Hf [P6₃/mmc], I1 stacking fault on (0001), 3% tensile strain normal to the plane, including the work done against the constant normal stress; DFT (r2SCAN) (remark: not checked against measurements); planar fault energy 166 mJ/m²
InAs [F-43m], intrinsic stacking fault on (111), with 10×10²⁰ free electrons per cm³; LDA on r2SCAN geometries (remark: not checked against measurements); planar fault energy 47.3 mJ/m²
Al3Sc [Pm-3m], coherent twin boundary on (111), under 2% tensile biaxial strain in the plane; DFT (r2SCAN) (remark: not checked against measurements); planar fault energy 32.0 mJ/m²
ZnO [P63mc], inversion domain boundary of the type IDB* on (10-10), under 2% compressive biaxial strain in the plane; DFT (r2SCAN) (remark: not checked against measurements); planar fault energy 199 mJ/m²
Re [P6₃/mmc], I2 stacking fault on (0001); LDA on r2SCAN geometries (remark: not checked against measurements); planar fault energy 233 mJ/m²
ZnS [F4̄3m], intrinsic stacking fault on (111), hole concentration 2×10²⁰ cm⁻³; LDA on r2SCAN geometries (remark: not checked against measurements); planar fault energy 16.5 mJ/m²
Ag [Fm3̄m], extrinsic stacking fault on (111); DFT (r2SCAN) (remark: not checked against measurements); planar fault energy 18.9 mJ/m²; unrelaxed fault energy 19.1 mJ/m²
Cu [Fm3̄m], intrinsic stacking fault on (111), 3% tensile strain normal to the plane, including the work done against the constant normal stress; RPBE on r2SCAN geometries (remark: not checked against measurements); planar fault energy 29.3 mJ/m²